Calculated properties

| Crystal | Theory | Shortest nearest-neighbor distance across the interface [angstrom] | Interface dipole potential [eV] |
|---|---|---|---|
| Pm-3m TiTc(110) on F-43m GaSb(110) | r2SCAN+rVV10 | 2.50 | 0.35 |
| bcc Nb(111)/tetragonal BaMoO4(001) junction | r2SCAN+rVV10 | 1.93 | 0.80 |